formula, space group, system, measured, theory, remark, result
L12 CoNi₃, -, -, -, DFT (r2SCAN), -, bulk modulus 213 GPa
tetragonal SmCr₄Al₈, I4/mmm, -, -, DFT (r2SCAN), -, bulk modulus 97 GPa
orthorhombic HfVW, Imma, (001) surface, -, DFT (r2SCAN), -, electron work function 3.70 eV
monoclinic CoTi₄S₈, C2/m, -, -, DFT (r2SCAN), the magnetic order is undecided, magnetic moment 0.11 μB per atom
tetragonal tristrontium silicate, I4/mcm, (100) surface, -, DFT (r2SCAN), -, surface energy γ 1.13 J/m²
monoclinic CuAs₂O₆, C2/m, -, -, r²SCAN+U+rVV10, -, site magnetic moment (max.) 0.78 μ_B; magnetic polarization J 0.00 T; energy of the lowest non-ferromagnetic order relative to the ferromagnetic state -7 meV per magnetic atom
tetragonal GdNi₂P₂, I4/mmm, (116) surface, -, DFT (r2SCAN), -, surface energy γ 1.26 J/m²
hexagonal lithium nitride, P6/mmm, -, band gap 2.2 eV (300 K), hybrid DFT (HSE06), -, calculated bandgap energy 2.00 eV
Ta5Ge3, I4/mcm, -, -, DFT (r2SCAN), -, magnetic moment 0.00 μB per atom
cubic CaZn₃Pt₄O₁₂, Im3̄, (100) surface, -, DFT (r2SCAN), -, surface energy γ 1.40 J/m²
orthorhombic Mn₃Al₂Ge, Cmmm, -, -, DFT (r2SCAN), -, elastic shear modulus 78 GPa; Young's modulus E 187 GPa
orthorhombic CsLiLa₂S₄, Cmcm, -, -, r²SCAN+rVV10, -, calculated bandgap energy 2.30 eV
HP-bismuth oxide, -, -, "Bi2O3 (α (bismite), P21/c): formation enthalpy -573.9 kJ/mol (298 K)", hybrid DFT (HSE06), -, E_f -1.06 eV per atom
rhombohedral barium titanate, -, -, BaTiO3 (P4mm): formation enthalpy -1659.8 kJ/mol (298 K), DFT (r2SCAN), -, E_f -3.41 eV per atom
tetragonal Li₄Fe₃AlO₈, P4̄m2, -, -, hybrid DFT (HSE06), -, volume 8.7 A^3/atom
AgIn3P2Te2, P-4m2, -, -, r²SCAN+rVV10, -, bulk modulus 56 GPa